Computed values

Calculations on the reaction MoCl5 → MoCl4* + Cl* at a full inhibitor layer of acetic acid (bound by AcOH + OH* → C2H3O2* + H2O; 6.7 per nm²), less one molecule per cell, on amorphous HfO2 with 6.7×10¹⁴ OH/cm² (surface cell area 1.19 nm²) with r2SCAN+rVV10 (remark: not checked against measurements; one patch of a glass that a learned potential made; other bonds change too) yield an energy change of reaction from isolated reactants to adsorbed products of 0.37 eV.
With ωB97M-V//r2SCAN+rVV10, we obtain for the reaction OH* + BuPO3H2 → O2P(OH)Bu* + H2O (BuPO3H2 = butylphosphonic acid) on hydroxylated m-ZrO2(-111) with 4.5 bridging OH/nm² (surface cell area 1.33 nm²) (remark: not checked against measurements) an energy change of reaction from isolated reactants to adsorbed products of -2.97 eV, an E(separated products) − E(separated reactants) of -1.60 eV and a desorption energy of the gaseous by-product of 1.37 eV.
With ωB97M-V//r2SCAN+rVV10, we obtain for the reaction Cl* + H* → HCl(g) (recombinative desorption) at the two atoms of one dimer (Ge-Cl and Ge-H) on otherwise hydrogen-terminated Si(001) 2x1 surface (2.36 nm² supercell) (remark: not checked against measurements) a reaction energy including product desorption of 2.30 eV, a reaction energy ΔE before by-product desorption, products adsorbed of 2.00 eV and a desorption energy of the gaseous product of 0.29 eV.
With RPBE//rev-vdW-DF2, we obtain for CH3C(ads) → CH2C(ads) + H(ads) on the Mo(321) surface (remark: not checked against measurements) a reaction energy with each species adsorbed separately of -0.46 eV.
With rev-vdW-DF2, we obtain for the reaction Al(N(CH3)2)2(Me-amd)* → Al(N(CH3)2)2* + Me-amd* on Al-terminated θ-CuAl2(001) (Me-amd: N,N'-dimethylacetamidinate) (remark: this method puts whole depositions too far uphill) a reaction energy with each species adsorbed separately of -0.27 eV.
With rev-vdW-DF2, we obtain for the reaction SiH3N(C(CH3)(NCH3))(CH3)* → Me-amd* + SiH3* on Ru(10-15) (Me-amd: N,N'-dimethylacetamidinate) (remark: not checked against measurements) a reaction energy with each species adsorbed separately of -0.08 eV.
With optB88-vdW//rev-vdW-DF2, we obtain for the dissociation step *Co(C2H5)Cl → *CoCl + *C2H5 on the (0001) facet of Co (remark: this method puts whole depositions too far uphill) a reaction energy with each species adsorbed separately of 0.24 eV.
Calculations on the reaction cyclo[CH(SiH2)CHCHCHCH]* → cyclo[CH(SiH)CHCHCHCH]* + H* on Si-terminated hexagonal MoSi2(10-11) with r2SCAN+rVV10//rev-vdW-DF2 (remark: not checked against measurements) yield a reaction energy with each species adsorbed separately of -0.62 eV.
With HSE06-D3(BJ)//r2SCAN+rVV10 with a CCSD(T) cluster correction, we obtain for the etch step (*O)3Zr(OH) + HF(g) → (*O)3ZrF + H2O(g) (HF replacing OH; Zr in place of the reacting Si atom) on OH-terminated SiO2(101) (α-cristobalite, single silanols, 4.9 OH nm⁻²) (cell area 1.63 nm²) (remark: not checked against measurements) a net energy change from isolated reactants to isolated products of -0.49 eV, a ΔE (separated reactants → adsorbed products) of -1.17 eV and a desorption energy of the gas-phase product of 0.68 eV.
Calculations on CH3CH2CH2CH3(ads) → CH3CH2CH2CH2(ads) + H(ads) on the Rh(211) surface with optB88-vdW//rev-vdW-DF2 (remark: not checked against measurements) yield a reaction energy with each species adsorbed separately of -0.11 eV.
Calculations on the reaction Ti(CH3CH(CH3)O)3(NH3)* → Ti(CH3CH(CH3)O)2(NH3)* + CH3CH(CH3)O* on N/Ti-terminated TiN(100) with rev-vdW-DF2 (remark: this method puts whole depositions too far uphill) yield a reaction energy with each species adsorbed separately of 0.95 eV.
Calculations on the reaction C2H6* → 2 CH3* on Si-terminated TiSi(210) (axes b < c < a) with optB88-vdW//rev-vdW-DF2 (remark: not checked against measurements) yield a reaction energy with each species adsorbed separately of 0.54 eV.
Calculations on the reaction Co(CH3CH(CH3)NCHCNCH(CH3)CH3)(iPr-dad)* → Co(iPr-dad)* + CH3CH(CH3)NCHCNCH(CH3)CH3* on Si-terminated CoSi2(111) (iPr-dad: 1,4-diisopropyl-1,4-diazabutadiene) with optB88-vdW//rev-vdW-DF2 (remark: this method puts whole depositions too far uphill; close to its periodic image, so may depend on the cell's size) yield a reaction energy with each species adsorbed separately of -0.79 eV.
Calculations on CHOH(ads) → CH(ads) + OH(ads) on Si-terminated t-WSi2(112) with rev-vdW-DF2 (remark: not checked against measurements; the surface itself rearranges) yield a reaction energy with each species adsorbed separately of -1.92 eV.
Calculations on the SiClCH2CHCH2* → SiCH2CHCH2* + Cl* step on the Si-terminated IrSi(011) slab (axes b < a < c) with optB88-vdW//rev-vdW-DF2 (remark: not checked against measurements) yield a reaction energy with each species adsorbed separately of -0.12 eV.
With r2SCAN+rVV10//rev-vdW-DF2, we obtain for the reaction Cu(acac)* → Cu* + acac* on Cu(111) (acac: acetylacetonate) (remark: this method puts whole depositions too far uphill) a reaction energy with each species adsorbed separately of 0.52 eV.